## MoB4 [Immm]
MACE-MPA-0 (machine-learned potential) results
minimum optical phonon frequency ω_min at the Γ point (imaginary modes negative): 281.7 1/cm